First-principles data

TaNi3Al2 (P4/mmm, tetragonal) was studied in TM, where its theoretical band gap equals 0.00 eV.
The (001) surface of InGa2AlSe6 (C2/c) (9.8 Å film) was studied in DFT-PBEsol, where its electron affinity equals 4.72 eV.
Within DFT-PBEsol, CsMnBr3(10-10) (P6_3/mmc, hexagonal) (d_slab = 6.5 Å) (remark: not the ground state) is found to have an ionization potential of 4.41 eV.
SrPtGe3(100) (I4mm, tetragonal) (d_slab = 4.5 Å) was studied in rVV10 (remark: doubtful), where its density of states within about 0.2 eV of the Fermi level equals 0.688 states/eV per atom.